DFT results

[transition-state theory on r2SCAN+rVV10 (no better than guessing on published processes)] bare Ru(0001) versus amorphous HfO2 with 6.7 OH per nm², initial uptake of (2,4-dimethylpentadienyl)(ethylcyclopentadienyl)ruthenium with no inhibitor, precursor at 10 Pa (remark: this method missed its lab check on sticking probabilities; first steps on ideal surfaces, not a film's selectivity; one patch of a glass that a learned potential made; the limits are for a further step that takes 1 s or no time; this approach missed its lab check on selectivity; uptake on Ru(0001) may be too high): lower bound on the base-10 logarithm of the uptake rate on Ru(0001) relative to HfO2 at 150 °C = 0.0, upper end of the range of log10(rate on Ru(0001) / rate on HfO2) for uptake at 150 °C = 6.3